compound, space group, system, method, remark, result
InGaScAlO6, "Cm, monoclinic", -, mBJ, doubtful, reciprocal of the direction-averaged inverse hole effective mass 2.708 m_e
ScBi2FeO6 (scandium bismuth iron oxide), "R3, rhombohedral", +2% equibiaxial strain in (0001), PBEsol+U, -, reciprocal of the direction-averaged inverse hole effective mass 1.291 m_e; largest local spin magnetic moment μ_spin 4.200 Bohr magnetons; E_strain 9.676 meV atom⁻¹; average in-plane stress (σxx + σyy)/2 (tensile > 0) 5.892 GPa
Li2CuTeS3I, "Cm, monoclinic", +1% equibiaxial strain in (010), GGA-PBEsol, -, reciprocal of the direction-averaged inverse hole effective mass 0.752 m_e
Zn3S2Te, "P3m1, trigonal", -, DFT-LDA, -, reciprocal of the direction-averaged inverse hole effective mass 0.236 m_e; polycrystalline shear modulus in the Voigt-Reuss-Hill approximation 28.55 GPa; Young's modulus (Voigt–Reuss–Hill average) 76.51 GPa; elastic modulus C11 126.1 GPa; elastic modulus C12 58.91 GPa
brownmillerite barium indate, -, -, LAK, doubtful, reciprocal of the direction-averaged inverse hole effective mass 0.748 m_e
ordered Ge0.5Sn0.5SSe, -, "nanosheet, uniaxial Δa/a0 = +2.4%, with a the shortest lattice vector", GGA-PBEsol, -, "reciprocal of the direction-averaged inverse hole effective mass 0.425 m_e; E_strain 4.164 meV atom⁻¹; σ2D (uniaxial, tensile positive) 1.504 N/m"
Hf4TiSnSi2O16, P-4m2, -, DFT-LDA, -, reciprocal of the direction-averaged inverse hole effective mass 7.569 m_e
Al3AsSb2, "P3m1, trigonal", -, GGA-PBE, -, reciprocal of the direction-averaged inverse hole effective mass 0.220 m_e
Al2O3, R-3, +1% uniaxial strain along [0001], r²SCAN, -, reciprocal of the direction-averaged inverse hole effective mass 2.092 m_e
ordered CdS0.2Te0.8, "R3m, rhombohedral", -, LAK, -, reciprocal of the direction-averaged inverse hole effective mass 0.251 m_e
pyrochlore cadmium pyroantimonate, -, -, GGA-PBEsol, doubtful: the differences between the cells may be largely numerical noise or rounding, reciprocal of the direction-averaged inverse hole effective mass 2.839 m_e
NaGaF4 (sodium gallium fluoride), "I-4m2, tetragonal", -, revPBE, -, reciprocal of the direction-averaged inverse hole effective mass 3.281 m_e
ScB7N8, Amm2, -, rev-vdW-DF2, -, reciprocal of the direction-averaged inverse hole effective mass 4.913 m_e
LiMg6GaO8 (lithium magnesium gallium oxide), "P4/mmm, tetragonal", -, GGA-PBE, doubtful, reciprocal of the direction-averaged inverse hole effective mass 1.413 m_e
Sn3ICl5, -, nanosheet, GGA-PBEsol, -, reciprocal of the direction-averaged inverse hole effective mass 1.773 m_e
Na2Zn2CSe, "P4mm, tetragonal", +2.4% strain applied along the [001] axis, vdW-DF-cx, -, reciprocal of the direction-averaged inverse hole effective mass 0.781 m_e
YGaO3, I4/mcm, -, GGA-PBEsol, doubtful, reciprocal of the direction-averaged inverse hole effective mass 1.691 m_e
Si2GeO6, "C222, orthorhombic", -, r²SCAN, doubtful, reciprocal of the direction-averaged inverse hole effective mass 3.001 m_e
Na6S5O, "P31m, trigonal", +2.4% equibiaxial strain in (0001), GGA-PBEsol, doubtful, reciprocal of the direction-averaged inverse hole effective mass 3.386 m_e
ordered Sn0.5Ge0.5Bi2Te4, -, nanosheet, GLLB-SC, -, reciprocal of the direction-averaged inverse hole effective mass 0.468 m_e
CdMnS2, Cm, +2.4% uniaxial strain along [100], DFT-LDA, doubtful, reciprocal of the direction-averaged inverse hole effective mass 0.766 m_e
cubic perovskite PbSnO3, Pm-3m, -, GGA-PBE, doubtful, reciprocal of the direction-averaged inverse hole effective mass 1.466 m_e
Te2MoO9, "P-3m1, trigonal", external pressure of 6 GPa, GGA-PBEsol, doubtful, reciprocal of the direction-averaged inverse hole effective mass 1.249 m_e
TaNbO5 (tantalum niobium oxide), "P21/m, monoclinic", +2.4% strain applied along the [010] axis, GGA-PBE, doubtful, reciprocal of the direction-averaged inverse hole effective mass 2.345 m_e
LaInS3 (lanthanum indium sulfide), "P3m1, trigonal", -, GGA-PBE, doubtful, reciprocal of the direction-averaged inverse hole effective mass 0.980 m_e
ordered Ba0.5Ca0.5HfO3, "I-42m, tetragonal", -, GGA-PBEsol, -, reciprocal of the direction-averaged inverse hole effective mass 1.232 m_e
Cs2S3 (dicesium trisulfide), "Cmc21, orthorhombic", [010]–[001] shear strain: +3.6%, GGA-PBEsol, -, reciprocal of the direction-averaged inverse hole effective mass 2.999 m_e; E_strain 0.882 meV atom⁻¹; shear component of the stress tensor 0.239 GPa
La2O2Se (lanthanum oxyselenide), "P-3m1, trigonal", "uniaxial strain ∥ [0001]: +2%, transverse dimensions constant", TPSS, -, reciprocal of the direction-averaged inverse hole effective mass 0.912 m_e
BaZn2F6 (barium zinc fluoride), "P-3m1, trigonal", -, GLLB-SC, doubtful, reciprocal of the direction-averaged inverse hole effective mass 5.659 m_e
ordered Mo0.5W0.5Te2, "P-6m2, hexagonal", -, rev-vdW-DF2, doubtful, reciprocal of the direction-averaged inverse hole effective mass 1.445 m_e
KF, Fm-3m, at 7.5 GPa, GGA-PBEsol, doubtful, reciprocal of the direction-averaged inverse hole effective mass 2.598 m_e
ordered W0.5Mo0.5S0.75Se1.25, "P3m1, trigonal", -2% equibiaxial strain in (0001), DFT-LDA, -, reciprocal of the direction-averaged inverse hole effective mass 1.104 m_e